DFT results

InRh2Mg2Sc5 (space group No. 127) was studied in r2SCAN meta-GGA, where its Drude plasma energy ħΩ_p equals 2.72 eV, its rms Fermi velocity ⟨v_F²⟩^(1/2) equals 2.83 ×10⁵ m/s, its interconnect figure of merit ρλ equals 21.8 ×10⁻¹⁶ Ω m², its minimum plasma frequency equals 2.40 eV, its maximum Drude plasma frequency equals 3.28 eV and its product of bulk resistivity and mean free path (ρ0λ) along the optimal axis equals 19.5 ×10⁻¹⁶ Ω m².

Within r2SCAN meta-GGA, Ta7Ir (space group Pm-3) is found to have a Drude plasma energy ħΩ_p of 3.86 eV, an rms Fermi velocity ⟨v_F²⟩^(1/2) of 3.33 ×10⁵ m/s and an interconnect figure of merit ρλ of 11.9 ×10⁻¹⁶ Ω m².

Within r2SCAN meta-GGA, Y3GaC (space group Pm-3m) is found to have a Drude plasma energy ħΩ_p of 0.65 eV, an rms Fermi velocity ⟨v_F²⟩^(1/2) of 2.38 ×10⁵ m/s and an interconnect figure of merit ρλ of 299 ×10⁻¹⁶ Ω m².

Within r2SCAN meta-GGA, Al3GaCu12 (space group No. 123) is found to have a Drude plasma energy ħΩ_p of 8.34 eV, an rms Fermi velocity ⟨v_F²⟩^(1/2) of 10.7 ×10⁵ m/s, an interconnect figure of merit ρλ of 7.80 ×10⁻¹⁶ Ω m², a minimum plasma frequency of 8.32 eV, a maximum Drude plasma frequency of 8.34 eV and a product of bulk resistivity and mean free path (ρ0λ) along the optimal axis of 7.78 ×10⁻¹⁶ Ω m².

CoFe2Cr (space group No. 123) was studied in r2SCAN meta-GGA, where its Drude plasma energy ħΩ_p equals 4.43 eV, its rms Fermi velocity ⟨v_F²⟩^(1/2) equals 3.77 ×10⁵ m/s, its interconnect figure of merit ρλ equals 10.6 ×10⁻¹⁶ Ω m², its minimum plasma frequency equals 3.59 eV, its maximum Drude plasma frequency equals 4.80 eV and its product of bulk resistivity and mean free path (ρ0λ) along the optimal axis equals 8.45 ×10⁻¹⁶ Ω m².

GaPt2Ge (space group No. 11) was studied in r2SCAN meta-GGA, where its Drude plasma energy ħΩ_p equals 3.92 eV, its rms Fermi velocity ⟨v_F²⟩^(1/2) equals 7.42 ×10⁵ m/s, its interconnect figure of merit ρλ equals 25.8 ×10⁻¹⁶ Ω m², its minimum plasma frequency equals 2.67 eV, its maximum Drude plasma frequency equals 5.48 eV and its product of bulk resistivity and mean free path (ρ0λ) along the optimal axis equals 14.2 ×10⁻¹⁶ Ω m².

Within r2SCAN meta-GGA, V3SiC (space group Pnma) is found to have a Drude plasma energy ħΩ_p of 2.61 eV, an rms Fermi velocity ⟨v_F²⟩^(1/2) of 2.45 ×10⁵ m/s, an interconnect figure of merit ρλ of 20.5 ×10⁻¹⁶ Ω m², a minimum plasma frequency of 2.23 eV, a maximum Drude plasma frequency of 3.04 eV and a product of bulk resistivity and mean free path (ρ0λ) along the optimal axis of 16.1 ×10⁻¹⁶ Ω m².

Rh9MnNb2 (space group No. 123) was studied in r2SCAN meta-GGA, where its Drude plasma energy ħΩ_p equals 4.89 eV, its rms Fermi velocity ⟨v_F²⟩^(1/2) equals 4.17 ×10⁵ m/s, its interconnect figure of merit ρλ equals 9.58 ×10⁻¹⁶ Ω m², its minimum plasma frequency equals 4.13 eV, its maximum Drude plasma frequency equals 5.22 eV and its product of bulk resistivity and mean free path (ρ0λ) along the optimal axis equals 8.38 ×10⁻¹⁶ Ω m².

IrCeSi2 (space group No. 63) was studied in r2SCAN meta-GGA, where its Drude plasma energy ħΩ_p equals 2.69 eV, its rms Fermi velocity ⟨v_F²⟩^(1/2) equals 2.39 ×10⁵ m/s, its interconnect figure of merit ρλ equals 19.0 ×10⁻¹⁶ Ω m², its minimum plasma frequency equals 1.54 eV, its maximum Drude plasma frequency equals 3.20 eV and its product of bulk resistivity and mean free path (ρ0λ) along the optimal axis equals 14.2 ×10⁻¹⁶ Ω m².

Within r2SCAN meta-GGA, ZnIn5Ga4 (space group C2/m) is found to have a Drude plasma energy ħΩ_p of 7.45 eV, an rms Fermi velocity ⟨v_F²⟩^(1/2) of 11.1 ×10⁵ m/s, an interconnect figure of merit ρλ of 10.3 ×10⁻¹⁶ Ω m², a minimum plasma frequency of 6.89 eV, a maximum Drude plasma frequency of 8.04 eV and a product of bulk resistivity and mean free path (ρ0λ) along the optimal axis of 9.02 ×10⁻¹⁶ Ω m².

SnNi6Mg (space group No. 187) was studied in r2SCAN meta-GGA, where its Drude plasma energy ħΩ_p equals 2.53 eV, its rms Fermi velocity ⟨v_F²⟩^(1/2) equals 2.06 ×10⁵ m/s, its interconnect figure of merit ρλ equals 17.7 ×10⁻¹⁶ Ω m², its minimum plasma frequency equals 1.93 eV, its maximum Drude plasma frequency equals 3.44 eV and its product of bulk resistivity and mean free path (ρ0λ) along the optimal axis equals 10.2 ×10⁻¹⁶ Ω m².

WTa6 (space group No. 148) was studied in r2SCAN meta-GGA, where its Drude plasma energy ħΩ_p equals 6.71 eV, its rms Fermi velocity ⟨v_F²⟩^(1/2) equals 5.46 ×10⁵ m/s, its interconnect figure of merit ρλ equals 6.47 ×10⁻¹⁶ Ω m², its minimum plasma frequency equals 6.52 eV, its maximum Drude plasma frequency equals 6.81 eV and its product of bulk resistivity and mean free path (ρ0λ) along the optimal axis equals 6.42 ×10⁻¹⁶ Ω m².

Within r²SCAN+rVV10, Rb3Ce3PuS8 (space group R-3m) is found to have a Drude plasma energy ħΩ_p of 0.20 eV, an rms Fermi velocity ⟨v_F²⟩^(1/2) of 0.18 ×10⁵ m/s, an interconnect figure of merit ρλ of 255 ×10⁻¹⁶ Ω m², a minimum plasma frequency of 0.02 eV, a maximum Drude plasma frequency of 0.24 eV and a product of bulk resistivity and mean free path (ρ0λ) along the optimal axis of 171 ×10⁻¹⁶ Ω m².

Within r2SCAN meta-GGA, Y2IrAu (space group P4/mmm) is found to have a Drude plasma energy ħΩ_p of 6.16 eV, an rms Fermi velocity ⟨v_F²⟩^(1/2) of 7.85 ×10⁵ m/s, an interconnect figure of merit ρλ of 10.4 ×10⁻¹⁶ Ω m², a minimum plasma frequency of 6.08 eV, a maximum Drude plasma frequency of 6.21 eV and a product of bulk resistivity and mean free path (ρ0λ) along the optimal axis of 10.1 ×10⁻¹⁶ Ω m².

Within r2SCAN meta-GGA, Ta2ZrN (space group No. 129) is found to have a Drude plasma energy ħΩ_p of 4.53 eV, an rms Fermi velocity ⟨v_F²⟩^(1/2) of 4.38 ×10⁵ m/s, an interconnect figure of merit ρλ of 11.6 ×10⁻¹⁶ Ω m², a minimum plasma frequency of 3.84 eV, a maximum Drude plasma frequency of 4.83 eV and a product of bulk resistivity and mean free path (ρ0λ) along the optimal axis of 10.6 ×10⁻¹⁶ Ω m².

Zr5Sc3 (space group No. 65) was studied in r2SCAN meta-GGA, where its Drude plasma energy ħΩ_p equals 3.32 eV, its rms Fermi velocity ⟨v_F²⟩^(1/2) equals 2.58 ×10⁵ m/s, its interconnect figure of merit ρλ equals 12.9 ×10⁻¹⁶ Ω m², its minimum plasma frequency equals 3.13 eV, its maximum Drude plasma frequency equals 3.53 eV and its product of bulk resistivity and mean free path (ρ0λ) along the optimal axis equals 11.4 ×10⁻¹⁶ Ω m².

Zn3AuMn (space group No. 63) was studied in r2SCAN meta-GGA, where its Drude plasma energy ħΩ_p equals 4.07 eV, its rms Fermi velocity ⟨v_F²⟩^(1/2) equals 5.26 ×10⁵ m/s, its interconnect figure of merit ρλ equals 16.9 ×10⁻¹⁶ Ω m², its minimum plasma frequency equals 3.33 eV, its maximum Drude plasma frequency equals 4.99 eV and its product of bulk resistivity and mean free path (ρ0λ) along the optimal axis equals 12.0 ×10⁻¹⁶ Ω m².

Zr2V3Ge4 (space group P21/c) was studied in r2SCAN meta-GGA, where its Drude plasma energy ħΩ_p equals 2.57 eV, its rms Fermi velocity ⟨v_F²⟩^(1/2) equals 2.85 ×10⁵ m/s, its interconnect figure of merit ρλ equals 22.3 ×10⁻¹⁶ Ω m², its minimum plasma frequency equals 2.53 eV, its maximum Drude plasma frequency equals 2.62 eV and its product of bulk resistivity and mean free path (ρ0λ) along the optimal axis equals 21.7 ×10⁻¹⁶ Ω m².

Within r²SCAN+rVV10, MgIn4GeSe8 (space group R3m) is found to have a Drude plasma energy ħΩ_p of 0.86 eV, an rms Fermi velocity ⟨v_F²⟩^(1/2) of 2.86 ×10⁵ m/s, an interconnect figure of merit ρλ of 284 ×10⁻¹⁶ Ω m², a minimum plasma frequency of 0.84 eV, a maximum Drude plasma frequency of 0.90 eV and a product of bulk resistivity and mean free path (ρ0λ) along the optimal axis of 282 ×10⁻¹⁶ Ω m².

Within r²SCAN+rVV10, CuBaSb (space group No. 187) is found to have a Drude plasma energy ħΩ_p of 0.50 eV, an rms Fermi velocity ⟨v_F²⟩^(1/2) of 2.20 ×10⁵ m/s, an interconnect figure of merit ρλ of 577 ×10⁻¹⁶ Ω m², a minimum plasma frequency of 0.30 eV, a maximum Drude plasma frequency of 0.58 eV and a product of bulk resistivity and mean free path (ρ0λ) along the optimal axis of 486 ×10⁻¹⁶ Ω m².

Within r2SCAN meta-GGA, Ir2TiMg2 (space group No. 65) is found to have a Drude plasma energy ħΩ_p of 4.28 eV, an rms Fermi velocity ⟨v_F²⟩^(1/2) of 6.27 ×10⁵ m/s, an interconnect figure of merit ρλ of 17.9 ×10⁻¹⁶ Ω m², a minimum plasma frequency of 3.14 eV, a maximum Drude plasma frequency of 5.80 eV and a product of bulk resistivity and mean free path (ρ0λ) along the optimal axis of 10.6 ×10⁻¹⁶ Ω m².

La2Rh7P4 (space group Pmn21) was studied in r2SCAN meta-GGA, where its Drude plasma energy ħΩ_p equals 2.13 eV, its rms Fermi velocity ⟨v_F²⟩^(1/2) equals 2.42 ×10⁵ m/s, its interconnect figure of merit ρλ equals 28.8 ×10⁻¹⁶ Ω m², its minimum plasma frequency equals 1.12 eV, its maximum Drude plasma frequency equals 2.60 eV and its product of bulk resistivity and mean free path (ρ0λ) along the optimal axis equals 18.9 ×10⁻¹⁶ Ω m².

HfTiAg4 (space group P4/mmm) was studied in r2SCAN meta-GGA, where its Drude plasma energy ħΩ_p equals 2.82 eV, its rms Fermi velocity ⟨v_F²⟩^(1/2) equals 3.92 ×10⁵ m/s, its interconnect figure of merit ρλ equals 26.1 ×10⁻¹⁶ Ω m², its minimum plasma frequency equals 2.10 eV, its maximum Drude plasma frequency equals 3.11 eV and its product of bulk resistivity and mean free path (ρ0λ) along the optimal axis equals 21.3 ×10⁻¹⁶ Ω m².

Within r²SCAN+rVV10, Sc2EuTe4 (space group No. 10) is found to have a Drude plasma energy ħΩ_p of 0.56 eV, an rms Fermi velocity ⟨v_F²⟩^(1/2) of 1.77 ×10⁵ m/s, an interconnect figure of merit ρλ of 370 ×10⁻¹⁶ Ω m², a minimum plasma frequency of 0.32 eV, a maximum Drude plasma frequency of 0.66 eV and a product of bulk resistivity and mean free path (ρ0λ) along the optimal axis of 287 ×10⁻¹⁶ Ω m².

CrNiCl6 (space group No. 162) was studied in r²SCAN+U+rVV10, where its Drude plasma energy ħΩ_p equals 1.43 eV, its rms Fermi velocity ⟨v_F²⟩^(1/2) equals 1.81 ×10⁵ m/s, its interconnect figure of merit ρλ equals 46.2 ×10⁻¹⁶ Ω m², its minimum plasma frequency equals 1.19 eV, its maximum Drude plasma frequency equals 1.81 eV and its product of bulk resistivity and mean free path (ρ0λ) along the optimal axis equals 32.0 ×10⁻¹⁶ Ω m².

Pt3Pd3B2 (space group No. 63) was studied in r2SCAN meta-GGA, where its Drude plasma energy ħΩ_p equals 5.11 eV, its rms Fermi velocity ⟨v_F²⟩^(1/2) equals 5.84 ×10⁵ m/s, its interconnect figure of merit ρλ equals 11.8 ×10⁻¹⁶ Ω m², its minimum plasma frequency equals 4.38 eV, its maximum Drude plasma frequency equals 5.86 eV and its product of bulk resistivity and mean free path (ρ0λ) along the optimal axis equals 9.31 ×10⁻¹⁶ Ω m².

PtNi3Te8 (space group No. 12) was studied in r²SCAN+rVV10, where its Drude plasma energy ħΩ_p equals 4.05 eV, its rms Fermi velocity ⟨v_F²⟩^(1/2) equals 5.36 ×10⁵ m/s, its interconnect figure of merit ρλ equals 17.9 ×10⁻¹⁶ Ω m², its minimum plasma frequency equals 3.85 eV, its maximum Drude plasma frequency equals 4.18 eV and its product of bulk resistivity and mean free path (ρ0λ) along the optimal axis equals 16.4 ×10⁻¹⁶ Ω m².

CoRh4Al5 (space group P4/mmm) was studied in r2SCAN meta-GGA, where its Drude plasma energy ħΩ_p equals 4.18 eV, its rms Fermi velocity ⟨v_F²⟩^(1/2) equals 6.37 ×10⁵ m/s, its interconnect figure of merit ρλ equals 20.3 ×10⁻¹⁶ Ω m², its minimum plasma frequency equals 3.60 eV, its maximum Drude plasma frequency equals 4.44 eV and its product of bulk resistivity and mean free path (ρ0λ) along the optimal axis equals 17.7 ×10⁻¹⁶ Ω m².

Within r2SCAN meta-GGA, MgIr6P4 (space group P-6m2) is found to have a Drude plasma energy ħΩ_p of 2.79 eV, an rms Fermi velocity ⟨v_F²⟩^(1/2) of 3.04 ×10⁵ m/s, an interconnect figure of merit ρλ of 20.8 ×10⁻¹⁶ Ω m², a minimum plasma frequency of 2.57 eV, a maximum Drude plasma frequency of 3.18 eV and a product of bulk resistivity and mean free path (ρ0λ) along the optimal axis of 16.8 ×10⁻¹⁶ Ω m².

IrMnNi2O8 (space group No. 65) was studied in r²SCAN+U, where its Drude plasma energy ħΩ_p equals 2.15 eV, its rms Fermi velocity ⟨v_F²⟩^(1/2) equals 2.37 ×10⁵ m/s, its interconnect figure of merit ρλ equals 28.7 ×10⁻¹⁶ Ω m², its minimum plasma frequency equals 1.80 eV, its maximum Drude plasma frequency equals 2.56 eV and its product of bulk resistivity and mean free path (ρ0λ) along the optimal axis equals 22.7 ×10⁻¹⁶ Ω m².

Al5Pd2Zr (space group No. 139) was studied in r2SCAN meta-GGA, where its Drude plasma energy ħΩ_p equals 3.98 eV, its rms Fermi velocity ⟨v_F²⟩^(1/2) equals 7.24 ×10⁵ m/s, its interconnect figure of merit ρλ equals 23.2 ×10⁻¹⁶ Ω m², its minimum plasma frequency equals 2.69 eV, its maximum Drude plasma frequency equals 4.49 eV and its product of bulk resistivity and mean free path (ρ0λ) along the optimal axis equals 18.6 ×10⁻¹⁶ Ω m².

Within r2SCAN meta-GGA, NbVGaC (space group P63mc) is found to have a Drude plasma energy ħΩ_p of 4.02 eV, an rms Fermi velocity ⟨v_F²⟩^(1/2) of 3.79 ×10⁵ m/s, an interconnect figure of merit ρλ of 12.9 ×10⁻¹⁶ Ω m², a minimum plasma frequency of 2.64 eV, a maximum Drude plasma frequency of 4.56 eV and a product of bulk resistivity and mean free path (ρ0λ) along the optimal axis of 10.5 ×10⁻¹⁶ Ω m².